Calculated properties

Hf₂Si₃Ge₅ in I4̄m2, no. 119; PET-MAD-S 1.6 (machine-learned potential); ΔEf: 0.31 eV/atom
GeSc₄Te₇ in P3̄m1, no. 164; rev-vdW-DF2; ΔEf: -1.01 eV/atom